- film of Cu (001) on fluorite-structured CaF₂ (111): r2SCAN+rVV10 with HSE06 band edges Schottky barrier to the conduction band 3.72 eV
- tetragonal WSi₂ (001)/rhombohedral RbPrSe₂ (101̄4): r2SCAN+rVV10 shortest interatomic distance across the interface 2.47 Å, potential step due to the interface dipole 1.40 eV
- film of amorphous BO₁.₂₉N₀.₁₄ on 4H-SiC: dielectric-dependent PBE0 (remark: a learned potential made the glass) calculated forbidden gap width of the dielectric 9.323 eV
- cubic ThN (111)/orthorhombic As₂O₅ (101): r2SCAN+rVV10 (remark: this method failed a lab check: work of separation) interface separation energy 8.62 J/m²
- cubic LaSb (100)/rhombohedral BaSiF₆ (112̄0): r2SCAN+rVV10 shortest interatomic distance across the interface 2.66 Å, potential step due to the interface dipole 0.42 eV
- In₀.₆₂₅Ga₀.₃₇₅As₀.₂₅P₀.₇₅/InₓGa₁₋ₓAs (x = 0.125) heterostructure, strained to In₀.₆₂₅Ga₀.₃₇₅P (001): HSE06+SOC conduction band offset of the second layer with respect to the first layer -0.083 eV, valence band offset of the first layer with respect to the second layer -0.289 eV, calculated bandgap of the first layer 1.400 eV, calculated bandgap of the second layer 1.028 eV
- film of In (101) on andalusite-structured Al₂SiO₅ (001): r2SCAN+rVV10 (remark: this method failed a lab check: a work of adhesion's change between two substrates) work of interfacial separation per unit area 0.75 J/m², W_adh (upper limit 2 × metal surface energy) 0.75 J/m²
- Sc substituting for Mo at the MoSi₂(110)/Si(001) interface, 1.12×10¹⁴ per cm²: r2SCAN (remark: another sort of site lies lower; a nearly equal site gives another shift; an idealized interface; this method failed its lab check) segregation energy from bulk MoSi₂ -1.05 eV, n-type SBH modulation by the interfacial dopant, relative to the undoped contact -0.12 eV
- stack of two ZrSe₃ monolayers: r2SCAN+rVV10 normal traction–separation stiffness 57.4 GPa/nm, k_s 15.3 GPa/nm, interlayer gap d_gap (nucleus to nucleus) 3.162 Å
- Rh-doped Cu: r2SCAN concentration derivative of the stacking fault energy 2.220 mJ/m² per at.%, stacking fault energy of the pure metal 51.074 mJ/m², ΔV per solute atom 2.984 Å^3
- orthorhombic ScAlN₂ (010) [wurtzite (10-10)] covered by hexagonal Ru₂B₃ (101̄2): r2SCAN+rVV10 with HSE06 band edges (remark: this method failed a lab check: a barrier's change between two metals on one substrate) Schottky barrier to the conduction band 2.01 eV, Schottky barrier to the valence band 2.20 eV
- antimonene/BiOBr van der Waals heterostructure: HSE06 with r2SCAN's spin-orbit shift (remark: unreliable, as it has next to no gap) calculated bandgap of the bottom layer 3.083 eV, calculated bandgap of the top layer 1.466 eV
- bilayer Nb2AgSe4: r2SCAN+rVV10 (remark: this method failed a lab check: work of separation) separation work 0.409 J/m²
- V3Pd on InAlAs2(001): r2SCAN γ_int 0.78 J/m²
- Y₃Ni on top of amorphous SiO₂: r2SCAN with HSE06 band edges (remark: a learned potential made the glass; doubtful) Schottky barrier to the valence band 5.958 eV
- P42/mnm IrO2(100) on I4mm BaSrTi2O6(100) [perovskite (110)]: r2SCAN+rVV10 with HSE06 band edges (remark: this method failed a lab check: a barrier's change between two metals on one substrate) Schottky barrier to the conduction band 0.87 eV, Schottky barrier to the valence band 2.44 eV